Crystal  Symmetry  Case  Method  Result
Ag2SiTe3  Imm2  +1.5% uniaxial strain along [100]  SCAN+rVV10  energy relative to the unstrained cell 0.628 meV/atom; uniaxial stress, positive in tension 0.673 GPa
tetragonal Ag₅Au₂  I4/mmm  +2% biaxial strain in the (100) plane, other dimensions held  HSE06  energy relative to the unstrained cell 9.683 meV/atom; mean in-plane stress, positive in tension 4.153 GPa
PdSe2  Pa-3  +5.4% shear strain between [110] and [001]  PBEsol+D3(BJ)-ATM  energy relative to the unstrained cell 3.425 meV/atom; shear stress 1.328 GPa
tetragonal RuAl₂  I4/mmm  +1% uniaxial strain along [001], other dimensions held  PBEsol  energy relative to the unstrained cell 1.116 meV/atom; uniaxial stress, positive in tension 2.725 GPa
orthorhombic Pt₅Ag₃  Amm2  +0.5% biaxial strain in the (001) plane  PET-OMat-S (machine-learned potential)  energy relative to the unstrained cell 0.605 meV/atom; mean in-plane stress, positive in tension 1.193 GPa
tetragonal BaCo₆As₂  P4/mmm  +2.4% biaxial strain in the (001) plane, other dimensions held  SevenNet-0 (machine-learned potential)  energy relative to the unstrained cell 12.43 meV/atom; mean in-plane stress, positive in tension 4.915 GPa
Fe2Pt2Ni3  Cmmm  +0.5% uniaxial strain along [100]  EAM (force field)  energy relative to the unstrained cell 0.158 meV/atom; uniaxial stress, positive in tension 0.871 GPa
orthorhombic lanthanum orthotantalate  -  +2.25% shear strain between [001] and [100]  PBEsol  energy relative to the unstrained cell 2.121 meV/atom; shear stress 2.231 GPa